Computed values

AuIn4 (Ccce), -1.5% biaxial strain in the (001) plane by MACE-MPA-0 (machine-learned potential) → volume 25.4 Å³ per atom
TiLi2 (P63/mmc) by SevenNet-0 (machine-learned potential) → volume 16.0 Å³ per atom